DFT results

Compound, Space group, System, Functional, Remark, Result
CaTi2O4-type MgAl₂O₄, -, -, rMGGAC, doubtful, m_h* (harmonic average over directions) 1.221 m_0
Cs2AlInC4O12, P-1, on the lattice of Cs2AlGaC4O12, hybrid DFT (HSE06), doubtful, m_h* (harmonic average over directions) 3.782 m_0
C₈H₉NOS, P1̄, at 3 GPa, SCAN+rVV10, -, m_h* (harmonic average over directions) 2.038 m_0
magnesium tin bromide MgSn₂Br₆, C2/m, -, HLE17, -, m_h* (harmonic average over directions) 1.454 m_0
C₂₄H₁₈NPS, P1̄, at 2 GPa, DFT (LDA), -, m_h* (harmonic average over directions) 3.425 m_0
KNCO, R3m, -, mBJ, doubtful, m_h* (harmonic average over directions) 4.945 m_0
ordered Zr₀.₅Ti₀.₅O₂, C2/m, -, DFT (PBEsol), -, m_h* (harmonic average over directions) 1.728 m_0
barium tin oxide BaSn₃O₄, P6̄2c, -, DFT (r2SCAN), -, m_h* (harmonic average over directions) 0.844 m_0; arithmetic mean of the Voigt and Reuss shear moduli 23.17 GPa; E_Hill 58.50 GPa; single-crystal elastic constant C11 53.59 GPa; single-crystal elastic constant C12 31.47 GPa
hafnium tin platinum sulfide HfSn₂PtS₈, P2/m, on the lattice of HfSn2PtSe8, rev-vdW-DF2, doubtful, m_h* (harmonic average over directions) 1.208 m_0
SrCa4MgSe6, C2/m, -, MS2, -, m_h* (harmonic average over directions) 0.447 m_0; median optical transition energy 6.216 eV
Cs₂SiH₆, Fm3̄m, -1% uniaxial strain along [001], DFT (PBEsol), doubtful: two programs disagree under PBEsol, m_h* (harmonic average over directions) 1.615 m_0
K₃Tl₂AuO₂Te, P4̄m2, -, TM, doubtful, m_h* (harmonic average over directions) 0.853 m_0